At the r2SCAN + Boltzmann transport with a constant mean free path level, LaNiP (P63/mmc) (at the r2SCAN equilibrium geometry) (remark: this method missed its lab check; the bands' parts of the mean Hall coefficient nearly cancel, so unequal scattering could change even its sign; so anisotropic that a polycrystal's value can lie far from the mean) shows an apparent carrier density 1/(e·abs(⟨RH⟩)) at 295 K of 13.8 ×10²² cm⁻³ and a μH(295 K) per nm of mean free path of 0.169 cm²/Vs.
At the HSE06 ΔSCF on r2SCAN+rVV10 geometries level, a C atom (in C10H24N3W; bonded to 3 H and N; one of 2 alike) of the adsorbed product of the step N-H* + W(NtBu)2(NMe2)2 → N-W(NtBu)2(NMe2)* + HNMe2 on β-Si3N4 (0001) facet functionalized with NH2 at 6.0/nm² and NH at 6.0/nm² (surface concentration Γ = 0.67 nm⁻²) (remark: its lab check passed, but had no case like this; the product may have lower forms) shows a binding energy Eb of the carbon 1s level with respect to the vacuum level of the surface without adsorbates (calibrated to one measured line) of 289.89 eV.
According to r2SCAN+rVV10//rev-vdW-DF2, the reaction C2H5* → C2H4* + H* on Co/Si-terminated CoSi2(110) (remark: the same calculation in rev-vdW-DF2 missed its lab check; the barrier may be too low, as DFT didn't follow the whole path) has an intrinsic activation energy of the surface step, from the adsorbed reactant of 0.57 eV.
According to transition-state theory on r2SCAN+rVV10 (no better than guessing on published processes), the initial uptake of (cyclopentadienyl)tris(dimethylamido)hafnium with no inhibitor on bare Cu(111) versus amorphous Si3N4 with 4.3 F and 4.3 NH per nm² (under 10 Pa of precursor) (remark: this method missed its lab check on sticking probabilities; first steps on ideal surfaces, not a film's selectivity; one patch of a glass that a learned potential made; the limits are for a further step that takes 1 s or no time; the slab has a lower form; this approach missed its lab check on selectivity; uptake on Cu(111) may be too high; uptake on fluorinated Si3N4 may be too low) has a lower limit of log10 of the uptake rate on Cu(111) over that on fluorinated Si3N4 (150 °C) of 2.3, a lower limit of log10 of the uptake rate on Cu(111) over that on fluorinated Si3N4 (250 °C) of 3.6, a lower limit of log10 of the uptake rate on Cu(111) over that on fluorinated Si3N4 (350 °C) of 4.0, a upper limit of log10 of the uptake rate on Cu(111) over that on fluorinated Si3N4 (150 °C) of 5.5, a upper limit of log10 of the uptake rate on Cu(111) over that on fluorinated Si3N4 (250 °C) of 6.2 and a upper limit of log10 of the uptake rate on Cu(111) over that on fluorinated Si3N4 (350 °C) of 6.1.
At the ωB97X-D3(BJ) level, gaseous AsCl2Br⁺ (doublet, cation of: bromodichloroarsine) shows an As partial atomic charge (Hirshfeld) of 0.54 e, a Hirshfeld charge on each Cl atom of 0.12 e, a Br partial atomic charge (Hirshfeld) of 0.21 e, a Hirshfeld spin on As of 0.45, a Hirshfeld spin density on each chlorine atom of 0.16 and a Hirshfeld spin on Br of 0.23.
According to PBEsol ΔSCF on r2SCAN+rVV10 geometries, a surface O atom (bonded to H and 2 Ga; 0.4 Å below the adsorbate-free surface's top heavy atom) beside reacted H2S (split into SH (on Zn) and H (on O)) on clean amorphous InGaZnO4 surface (surface concentration Γ = 0.86 nm⁻²) (remark: its lab check passed, but had no case like this; one small patch, and a learned potential made the glass; other products may be lower) has a binding energy Eb of the oxygen 1s level with respect to the vacuum level of the surface without adsorbates (calibrated to one measured line) of 539.21 eV and a ΔBE(O 1s) vs. the substrate peak of 3.13 eV.
At the DD-r2SCAN level, a defect pair of a vacancy on the O sublattice and a Si-on-La substitution in hexagonal La2O3 (P-3m1) (most favourable atomic arrangement for each defect charge) (remark: not checked against measurements) shows a relaxation volume in charge state +3 with the Fermi level at the valence band maximum of 0.3 Å3, a relaxation volume at charge +3, Fermi level at the bottom of the conduction band of 1.7 Å3, a strain derivative of the defect formation energy, dE_f/dε, for biaxial tension in the (001) plane, q = +3, EF at the VBM of 274 meV/%, a strain derivative of the defect formation energy for uniaxial stress along [100] (tensile strain positive), charge state +3, EF at the VBM, minimum over defect orientations of -18 meV/% and a formation energy change per unit tensile strain under [100] uniaxial stress, highest value over orientations, q = +3, EF at the valence band maximum of 94 meV/%.
According to ωB97M-V//r2SCAN+rVV10, dicobalt hexacarbonyl tert-butylacetylene adsorbed on amorphous Al2O3 with 7.2 OH per nm² (coverage 0.45 per nm², intact) (remark: not checked against measurements; one small patch, and a learned potential made the glass; the surface is metastable, as it has a lower form) has an adsorption energy (negative if bound) of -1.21 eV.
At the r2SCAN+rVV10 level, a Cl atom (in Cl3Hf; bonded to Hf, and to Ru of the surface) of reacted HfCl4 (split into Cl3Hf (on Al and Ru) and Cl (on Al and Ru)) on pristine RuAl (110) facet (surface concentration Γ = 1.00 nm⁻²) (remark: other products may be lower) shows a Cl-Hf bond distance of 2.42 Å, a r(Cl_ads–Ru_surf) of 2.49 Å and a perpendicular height above the outermost heavy atom of the adsorbate-free substrate of 2.6 Å.
According to optB88-vdW//rev-vdW-DF2, HCOO adsorbed on W(110) (slab cell with a surface area of 1.14 nm²) (remark: a forced packing, past saturation) has a Ē_f per adsorbate (θ = 9.7 nm⁻², zero of energy: H2O(g), CH4(g), H2(g)) of 0.41 eV, a Ē_f per adsorbate (θ = 10.5 nm⁻², zero of energy: H2O(g), CH4(g), H2(g)) of 0.66 eV and a Ē_f per adsorbate (θ = 11.4 nm⁻², zero of energy: H2O(g), CH4(g), H2(g)) of 1.00 eV.
At the PBE0-D3(BJ)//ωB97M-V level, the gas-phase reaction As(OEt)3 + H2O → As(OH)(OEt)2 + EtOH (remark: not checked against measurements; the barrier from the reactants' complex may be much higher) shows a HTS − ΣH(separated reactants) at 298 K, one step of 90.8 kJ mol⁻¹.
At the DD-PBE0 level, Cl on O's site in amorphous Ga2O3 (at an O site originally bonded to Ga at 1.86 Å, Ga at 1.94 Å, Ga at 2.05 Å, Ga at 2.08 Å) (remark: a learned potential made the glass; not checked against measurements; one site in one model; includes a lasting rearrangement of the glass; a lower form of another sort isn't counted) shows an incorporation energy of ½Cl2 into the O vacancy (initial charge 0, final charge +1, Fermi energy at the CBM, negative if exothermic) of -0.05 eV and an incorporation energy of ½Cl2 into the O vacancy (initial charge +2, final charge +1, Fermi energy at the CBM, negative if exothermic) of -2.19 eV.
According to ωB97X-D3(BJ), the homogeneous gas-phase protolytic reaction between B(CH3)3 and HCOOH producing B(CH3)2(OCHO) and CH4 has a length of the reacting B–C bond in the first reactant of 1.58 Å, a BO_Mayer(B–C) of the reacting bond in reactant 1 of 1.19, a Hirshfeld charge q_B in reactant 1 of 0.20 e, a bond distance d(H–O) (reactant 2, reacting bond) of 0.97 Å and a Mayer bond order of the second reactant's reacting hydrogen–oxygen bond of 0.95.
At the r2SCAN level, Re3As7 (Im-3m) (at the r2SCAN equilibrium geometry) shows a Sharvin conductance per unit area through the (001) plane of 0.229 ×10¹⁵ S/m², a Sharvin conductance per unit area through the (110) plane of 0.226 ×10¹⁵ S/m² and a Sharvin conductance per unit area through the (111) plane of 0.229 ×10¹⁵ S/m².
According to r2SCAN + a Boltzmann size-effect model, CaCu5-type LaCu5 (P6/mmm) ((10-10) single crystal, transport along [0001], fully diffuse surface scattering (p = 0)) (remark: not checked against measurements; its bulk resistivity comes from a calculation that missed its lab check; the phonons aren't converged) has a resistivity of a 5 nm wide square wire at 295 K of 22.5 uOhm cm, a resistivity of a 10 nm wide square wire at 295 K of 18.5 uOhm cm and a resistivity of a 20 nm wide square wire at 295 K of 16.5 uOhm cm.
At the PBE0-D3(BJ) level, the gas-phase reaction GeCl3(acac) → GeCl2(acac) + Cl (acac: acetylacetonato) shows an initial-state Ge-Cl bond length for the ligand that is lost of 2.186 Å, a total bond order to the leaving ligand (Wiberg-Mayer analysis) of 0.78, an inverse compliance constant of the breaking bond of 198 N/m, a Σq_Bader over the atoms of the leaving ligand, reactant state of -0.56 e and a vertical electronic dissociation energy (unrelaxed fragments) of 364 kJ mol⁻¹.
At the r2SCAN+rVV10 level, the reaction [C2H5O]* + MoF6 → F* + [C2H5O]MoF5 at a full inhibitor layer of ethanol (bound by EtOH → C2H5O* + ½ H2; 6.7 per nm²) on TiN(100) (clean surface) (in-plane cell area 1.78 nm²) (remark: not checked against measurements; from a constrained structure, not a true saddle) shows an energy of the transition state with respect to the separated reactants of -0.65 eV.
At the r2SCAN level, a Zr-on-Si substitution in zinc-blende Si0.5Ge0.5 (chemically ordered alloy, most stable configuration at every charge state) (remark: not checked against measurements) shows a relaxation volume in charge state 0 of 8.0 Å3, a strain derivative of the formation energy in charge state 0 under tensile biaxial strain in the (001) plane of -55 meV/%, a strain derivative of the defect formation energy for uniaxial stress along [110] (tensile strain positive), charge state 0, minimum over defect orientations of -84 meV/% and a strain derivative of the defect formation energy for uniaxial stress along [110] (tensile strain positive), charge state 0, maximum over defect orientations of 31 meV/%.
According to harmonic transition-state theory on r2SCAN+rVV10//rev-vdW-DF2, the MoSi2(10-11) surface reaction SiBrI2* → SiI2* + Br* (hexagonal crystal structure, Si-terminated slab) (remark: the same calculation in rev-vdW-DF2 missed its lab check on barriers; the surface itself rearranges) has a log10 of the forward rate constant in s⁻¹ at 200 °C of 8.8, a log10 of the forward rate constant in s⁻¹ at 300 °C of 9.5, a log10 of the forward rate constant in s⁻¹ at 400 °C of 10.0 and a log10 of the reverse rate coefficient in s⁻¹ per surface site at 300 °C, for unit coverages of the reacting species of 1.8.
According to LAK on r2SCAN geometries, an O atom (neighbours Ga at 1.80 Å (which has 4 O), Ga at 1.81 Å (3 O); 3.43 Å from the defect) at an O vacancy holding one H (charge 0; as H on metal; the missing O was bonded to 1 Ga and 3 Zn; nearest metals Zn at 1.7 Å, Zn at 2.0 Å, Ga at 2.2 Å, Zn at 2.7 Å and Ga at 3.3 Å) in non-crystalline Ga-Zn oxide of metal composition Ga:Zn = 1:1 (remark: not checked against measurements; a learned potential made the glass; this form is never the stable one in HSE06) has an isotropic ¹⁷O hyperfine constant a_iso of -38.4 MHz, a smallest-magnitude principal value of the ¹⁷O hyperfine tensor of -19.9 MHz, a ¹⁷O hyperfine principal value (intermediate in magnitude) of -20.0 MHz and a largest-magnitude principal value of the ¹⁷O hyperfine tensor of -75.3 MHz.
According to optB88-vdW//rev-vdW-DF2, Ru(10-11) with adsorbed RuO(OH) (remark: the same calculation in rev-vdW-DF2 missed its lab check) has a formation energy relative to Ru(s), H2O(g) and H2(g) of -0.70 eV.
According to dielectric-dependent range-separated hybrid r2SCAN, the P_S–V_S complex with the vacancy across the layer in free-standing monolayer 2H-WS2 (remark: such values missed their lab check) has a trap level Et − Ev (+1/0) of 0.27 eV, a trap depth Ec − Et (+1/0) of 2.66 eV, an ε(+1/0) − E_vac of -6.16 eV, a trap level Et − Ev (0/−1) of 1.29 eV, a trap depth Ec − Et (0/−1) of 1.64 eV and an ε(0/-1) − E_vac of -5.14 eV.
At the RPBE//r2SCAN+rVV10 level, the removal of one surface atom as H2O(g) on pristine MgO(100) after adsorption of 8.5 HCl/nm² (1.41 nm² slab cell) (remark: not checked against measurements; a rebuilt layer, which a real surface needn't reach; an upper bound) shows an E_rem, lowest value among the sites found, any ligands sourced from the surface of 1.57 eV.
At the PBEsol level, the band of the bend of SiH bonded to Ge and two Si (2 modes per cell) at the reacting site after the step SiH2Cl2(g) → SiH2Cl* + Cl* (at two bonded surface atoms (bare Ge and bare Ge)) on otherwise H-covered Si(110) (1.3 nm² cell) (remark: the product may have lower forms) shows an intensity-weighted ⟨ν̃_harm⟩ of 585 1/cm.
At the r2SCAN level, a Zn atom (bonded to 4 O; 2.54 Å from the defect) at interstitial H (charge +1; as a hydroxyl; nearest metals Zn at 2.5 Å, In at 2.7 Å, Ga at 2.8 Å, Ga at 3.0 Å and In at 3.1 Å) in amorphous In-Ga-Zn oxide (In:Ga:Zn = 3:1:2) (remark: such values missed their lab check; a learned potential made the glass; the structure isn't a minimum in HSE06; the sign means little, as η is near 1) shows a ⁶⁷Zn quadrupolar coupling constant C_Q of 21.8 MHz and a η (EFG) of 0.92.
At the r2SCAN level, an H atom (neighbours In at 1.80 Å (which has 4 O), Zn at 1.98 Å (5 O); nearest O at 2.50 and 2.56 Å) at interstitial H (charge -1; as H on metal; nearest metals In at 1.8 Å, Zn at 2.0 Å, In at 2.8 Å, Ga at 2.9 Å and Zn at 3.2 Å) in a-InGaZnO (In:Ga:Zn = 1:3:2) (remark: such values missed their lab check, which had only other elements; a learned potential made the glass; usually not the lowest form at this charge) shows a ²H quadrupolar coupling constant (C_Q) of 0.045 MHz and a η (EFG) of 0.46.
According to r2SCAN+rVV10, single Ca atom on suspended graphene with a one-ring pore (six C atoms removed) and N substituted at its 6 rim sites (adsorbed state, relaxed) has a Bader partial charge of calcium of 1.70 e and a nearest-neighbor Ca–N distance of 2.79 Å.
According to HSE06 on r2SCAN+rVV10 geometries, rocksalt-structured Al0.83Sc0.17N with substitutional Lu at a cation fraction of 2.08% (fully relaxed Al39Sc8LuN48 supercell, one special quasi-random structure) (remark: the same calculation in r2SCAN+rVV10 missed its lab check) has a relative energy (wurtzite phase = 0) of 212.8 meV per formula unit.
At the r2SCAN level, F on O's site in amorphous Ga-Zn oxide (Ga:Zn = 2:1) (charge -1, as a fluoride ion, with two electrons trapped near it, with F bonded to Ga at 1.85 Å, Zn at 2.12 Å) (remark: a learned potential made the glass) shows a highest harmonic vibrational frequency of the defect atoms (host fixed) of 475 1/cm and a Bader effective charge of that F of -0.80 e.
At the r2SCAN+rVV10 level, ZnO (wurtzite), Mg content 33.3% of cation sites ((0001) growth plane, +1% biaxial strain, disorder represented by a single quasi-random Zn32Mg16O48 supercell) shows an ECN of Zn of 4.0, a mean bond length around Zn of 1.978 Å, an ECN of Mg of 4.0, a mean bond length around Mg of 1.968 Å, an ECN of O of 4.0 and a mean bond length around O of 1.974 Å.
At the LAK + Boltzmann transport with a constant relaxation time level, tetragonal LaC2 (at the r2SCAN equilibrium geometry) (remark: the same calculation in r2SCAN missed its lab check on Hall coefficients for a constant mean free path) shows an ordinary low-field Hall coefficient RH for B ∥ a at 295 K (negative for electrons) of -3.11 ×10⁻¹⁰ m³/C, a normal Hall coefficient at 295 K in a weak magnetic field parallel to c (negative for n-type conduction) of -2.30 ×10⁻¹⁰ m³/C and a direction-averaged ordinary low-field Hall coefficient RH at 295 K (negative for electrons) of -2.84 ×10⁻¹⁰ m³/C.
According to r2SCAN + Boltzmann transport with a constant mean free path, A15 Nb3Pt (at the r2SCAN equilibrium geometry) (remark: not checked against measurements; the lattice has imaginary phonons at 295 K in one or more functionals) has a transverse ordinary magnetoresistance Δρ/ρ0 (three-axis mean, B × mean free path = 100 T·nm) of 4.0 %, a transverse ordinary magnetoresistance Δρ/ρ0 (three-axis mean, B × mean free path = 1000 T·nm) of 89 %, a longitudinal orbital MR (three-axis average, field × mean free path = 100 T nm) of 1.5 % and a longitudinal orbital MR (three-axis average, field × mean free path = 1000 T nm) of 23 %.